Simulation summary

the gas-phase protolysis SiH2FI + HF → SiH2F2 + HI was studied in ωB97X-D3(BJ), where its ΔS<sub>rxn</sub> at 298 K and 1 bar equals -5.2 J/(mol K) and its zero-point energy difference (products minus reactants) equals -4.9 kJ/mol.